Computed values

LAK on r²SCAN geometries run on β-Ga2O3 (C2/m) with Si on 1.67% of the Ga sites (6.3×10²⁰ cm⁻³), periodic array of neutral dopants, site beside 4 O, at the undoped r2SCAN lattice, no spin-orbit coupling (remark: not checked against measurements) finished: Fermi level above the conduction band edge (undoped host with as many electrons in jellium) = 0.820 eV
DD-PBE0 run on O_i in a-Ga-Zn-O (Ga:Zn = 1:1), at a site where it rests at charge 0 as a peroxide ion, with O bonded to Ga at 1.98 Å, Zn at 2.15 Å, and O bonded to Ga at 1.92 Å, Zn at 1.98 Å, Zn at 2.15 Å (remark: a learned potential made the glass; not checked against measurements, and a related check on crystals missed; a single hole may be bound too weakly; one site in one model) finished: transition level below conduction band (0/-1) = 1.25 eV, transition level below conduction band (-1/-2) = 2.45 eV, transition level above valence band (0/-1) = 2.98 eV, transition level above valence band (-1/-2) = 1.79 eV